oxygen interstitial close to the amorphous Al2O3/amorphous InGa3Zn2O8 interface, z = 0.2 Å into a-InGa3Zn2O8 (z = 0 at interface 1), nearest bonded atoms 1 O at q = +2, 2 Ga and 2 Zn at q = -2 | r²SCAN (remark: one site in one model; the glass itself may hold the carrier; includes a wider rearrangement of the stack; the defect moves or rebonds away from this site; the same calculation in HSE06 missed its lab check) | transition level above valence band of amorphous InGa3Zn2O8 (+1/0): 0.80 eV
C-type yttria, F_O–F_O, charge -1, spin 1/2, about C1 symmetry, nucleus: O with 4 Y at 2.22 to 2.28 Å, 3.97 Å from the atom with the most spin | PBEsol on HSE06 geometries (remark: the sign means little, as η is near 1) | quadrupole coupling eQVzz/h of ¹⁷O: -0.80 MHz